Computed values

1. iron tetraboride (Pnnm), (010) surface, 7.9 Å thick film: DFT-LDA (remark: doubtful) specific surface energy 4.15 J m⁻²
2. Cu2TlTe2 (I4/mmm), (100) surface, 5.9 Å thick film: DFT (PBEsol) specific surface energy 0.38 J m⁻²
3. ilmenite lithium niobate, (0001) surface, 14.2 Å thick film: PBE+D2 (remark: doubtful: it includes the strain energy of another functional's geometry) specific surface energy 0.57 J m⁻²
4. hexagonal sodium antimonide (P63/mmc), (0001) surface, 14.2 Å thick film: WC (remark: doubtful: it includes the strain energy of another functional's geometry) specific surface energy 0.28 J m⁻²
5. RbKLa2Te4 (C2/m), (010) surface, 7.1 Å film: PET-OMat-S (machine-learned potential) specific surface energy 0.45 J m⁻²
6. 2H-silver, (0001) surface, 9.6 Å thick film: DFT (PBEsol) (remark: doubtful: it includes the strain energy of another functional's geometry) specific surface energy 0.97 J m⁻²; vs measured: Ag (Fm-3m): mean surface energy 1.14 J/m²
7. MoNiSi (F-43m), (110) surface, 5.9 Å thick film: DFT (PBE) specific surface energy 1.47 J m⁻²
8. rutile magnesium fluoride (P42/mnm), (001) surface, 4.6 Å thick film: PET-MAD-S 1.6 (machine-learned potential) specific surface energy 1.27 J m⁻²
9. TiSi (Cmmm), (010) surface, 22.7 Å film: DFT (PBE) (remark: doubtful: it includes the strain energy of another functional's geometry) specific surface energy 1.10 J m⁻²
10. InAl2P3 (Imm2), (010) surface, 11.9 Å thick film: DFT (PBE) (remark: doubtful: it includes the strain energy of another functional's geometry) specific surface energy 0.89 J m⁻²
11. Pd2Au3Ag (C2/m), (010) surface, 12.8 Å thick film: DFT (PBEsol) specific surface energy 1.56 J m⁻²
12. TiMoSi2 (P-6m2), (010) surface, 7.3 Å thick film: DFT (PBEsol) specific surface energy 2.26 J m⁻²